The band of the Mo-Cl stretch of Cl bonded to Mo (one mode per cell) at the reacting site after the step MoOCl4 → MoOCl3* + Cl* on bare Ir(111) (1.0 nm² cell) was studied in r2SCAN+rVV10 (remark: such values missed their lab check in r2SCAN+rVV10; the product may have lower forms), where its wave number (harmonic) equals 387 cm⁻¹.
Within r2SCAN+rVV10//rev-vdW-DF2, SiI2N(CH3)2 adsorbed on a Si-terminated ZrSi2(021) slab (axes c < a < b) (remark: the same calculation in rev-vdW-DF2 missed its lab check; some starts fell apart, so it may be short-lived) is found to have a ΔE_form against gas-phase CH4, NH3, SiH4, HI and H2 of -1.38 eV.
InAlP2 (P-4m2) with Te replacing 3.12% of the P atoms, i.e. 6.8×10²⁰ Te atoms per cm³ (periodically doped ordered alloy, neutral impurities, r2SCAN cell parameters from before doping, excluding SOC) was studied in LAK on r2SCAN geometries (remark: the same calculation in HSE06 missed its lab check), where its computed Δ(EC − EV) on doping for the host-like band edges equals -0.029 eV.
P on Ge's site next to Sn on Ge's site in diamond-cubic Ge in Fd-3m (at the measured lattice, charge +1, atom: Sn with 1 P at 2.56 Å and 3 Ge at 2.59 to 2.60 Å, part of the defect) was studied in DFT-r2SCAN, where its Sn Bader charge q (ground state) equals 0.47 e.
Within DFT-r2SCAN, a Zn atom (bonded to 3 O; to 4 O without the defect; 2.74 Å from the defect) at an O vacancy holding one H (charge +1; as H on metal; the missing O was bonded to 1 Ga and 3 Zn; nearest metals Ga at 1.8 Å, Zn at 2.0 Å, Zn at 2.5 Å, Zn at 2.7 Å and Ga at 3.2 Å) in amorphous Ga-Zn oxide (Ga:Zn = 1:5) (remark: such values missed their lab check; a learned potential made the glass) is found to have a ⁶⁷Zn NMR quadrupolar coupling parameter C_Q of 43.9 MHz and an electric field gradient asymmetry parameter of 0.33.
Within B3LYP-D4/C-PCM, the aqueous cleavage of the Si-N bond of SiH(OH)2-NHSiH3 (a cluster model of silicon nitride) by the HO2⁻ anion with its O-O bond intact (plus 3 explicit H2O, etchant conc. 1 M, proceeding associatively) (remark: this method missed its lab check; ωB97M-V's Si-N barriers are far below those from measured etch rates) is found to have a G(top) − G(bottom) at 25 °C for the two points that set the ωB97M-V barrier of 51.6 kJ mol⁻¹.
a Si dangling bond with three N back-bonds plus an added F atom near the interface between Si3N4 and the polar faces of Al0.25Ga0.75N (interface 2 between Al0.25Ga0.75N (N face, (000-1)) and amorphous Si3N4, 1.0 Å into the Si3N4) was studied in DFT-HSE06 (remark: one site in one model; the site was built around H, so may be tight; a lower structure may be missing; not checked against measurements), where its binding energy of F relative to a free F atom (positive if bound), charge state 0 before and after binding equals 6.58 eV, its binding energy relative to an isolated F atom (positive if bound) with the Fermi level at the valence band maximum of Al0.25Ga0.75N equals 4.46 eV, its Eb vs. free F atom (EF = Ev + Eg/2 in Al0.25Ga0.75N, > 0 if bound) equals 5.21 eV and its F binding energy Eb (free-atom reference, positive if bound, EF at the Al0.25Ga0.75N CBM) equals 6.31 eV.
Within vdW-DF2, SiH2I2 on the clean Ti-terminated TiN(111) surface (coverage 1.08 per nm², reacted: split into SiH (on Ti), H (on Ti) and 2 × I (on Ti), 1 Si-H and 2 I-Si bonds opened) (remark: the same calculation in r2SCAN+rVV10 missed its lab check) is found to have an E_ads for reactive adsorption from the gas phase (negative if exothermic) of -7.13 eV.
Within r2SCAN+rVV10 on rescaled r2SCAN geometries, Ar trapped at a vacancy in Pd in Fm-3m (Ar next to 12 Pd, including the vacancy's formation, Ar taken from Ar gas) (remark: not checked against measurements; run without spin, though r2SCAN would give the crystal moments) is found to have a solution energy E_sol excluding zero-point energy of 4.55 eV and a solution energy with zero-point vibrational energy (ZPVE) evaluated at the r2SCAN level of 4.58 eV.
Within HSE06 on r2SCAN geometries, an O atom (bonded to 2 In and 1 Ga; to 2 In and 1 Zn without the defect; 2.35 Å from the defect) at an O vacancy with one H 4.3 Å away (charge +1; as H on metal; the missing O was bonded to 2 In and 1 Ga; the metals nearest to the vacant site are Ga at 1.9 Å, In at 2.4 Å, In at 2.9 Å, Zn at 3.3 Å and Zn at 4.0 Å) in amorphous InGaZnO4 of low density (4.75 g/cm³) (remark: such values missed their lab check; a learned potential made the glass) is found to have a NQCC C_Q for ¹⁷O of 5.99 MHz.
gaseous AlC6H16N in the saturated vapor over solid Al2(NiPr2)2H4 (crystalline molecular solid, C2/c symmetry, primitive-cell Z = 2) was studied in r2SCAN-D4//rev-vdW-DF2 (remark: the same calculation in rev-vdW-DF2 missed its lab check on differences between like compounds; melting and decomposition are ignored; this method overstates metal-organics' vapor pressures, on average over tenfold), where its equilibrium mole fraction at the temperature corresponding to a vapor pressure of 1 mmHg equals 4.1e-06.
The reaction SiHCl(g) → SiHCl* (addition to dangling bonds; one Si atom bonds to the bare site) at a bare Si atom on otherwise H-saturated 3C-SiC(001)-2×1 slab (adjacent Si-H group, surface supercell of 1.52 nm²) was studied in r2SCAN+rVV10 (remark: this method missed its lab check on barriers; no saddle was found), where its activation barrier from the start of the path equals 0.00 eV.
Within r2SCAN + T-matrix and Boltzmann transport, a C interstitial defect in zinc-blende Ge0.5Si0.5 (ordered model, q = +1, S = 1/2, without phonon-carrier scattering, n_def = 1×10²⁰ cm⁻³) (remark: this method missed its lab check on dopants that give free carriers; leaves out scattering by the defect's spin or reorientation; the real, disordered material conducts heat much less well) is found to have a lattice thermal conductivity at 300 K with defect scattering from force-constant changes only (defect mass neglected) of 46.1 W/mK.
Within harmonic transition-state theory on RPBE//rev-vdW-DF2, CH3OH* → CH2OH* + H* on Ru(10-15) precovered with 1.2 dmbd nm⁻² (1.69 nm² cell, dmbd: 2,3-dimethylbutadiene) is found to have a log10 of the rate constant of the forward reaction in s⁻¹ at 200 °C of 6.9, a log10 of the rate constant of the forward reaction in s⁻¹ at 300 °C of 7.7, a log10 of the rate constant of the forward reaction in s⁻¹ at 400 °C of 8.3 and a log10 of the backward rate constant in site⁻¹ s⁻¹ at 300 °C and unit coverages of 4.3.
Within r2SCAN+rVV10//rev-vdW-DF2, SiH3Cl* → SiH2Cl* + H* on NbSi2(10-12), Si-terminated, 7.8 CH3O nm⁻² precoverage (1.53 nm² surface supercell) (remark: the same calculation in rev-vdW-DF2 missed its lab check on clean surfaces' barriers; the surface itself rearranges; an adsorbed state may be short-lived; it may split as it lands; the layer rearranges into a higher form than its reference, and a lower one may exist; the barrier may be far too high, as the top wasn't joined to the reactant; no saddle, as the path falls straight to the products) is found to have an energy of the highest point on the proposed path relative to the adsorbed reactant of 0.89 eV.
Within DFT-r2SCAN, BP (F-43m) with a substitutional magnesium concentration of 2.7×10²¹ cm⁻³ (6.25% of the boron sublattice) (periodically repeated neutral dopants, lattice constants fixed at the undoped r2SCAN values, no SOC) (remark: not checked against measurements) is found to have a Fermi level position below the valence band maximum of the undoped host at the same hole concentration with a jellium background of 0.550 eV.